InAlO2 (space group R-3m), (0001) surface, another cut
functional: DFT-r2SCAN
remark: may be polar
surface energy γ: 2.0 J/m2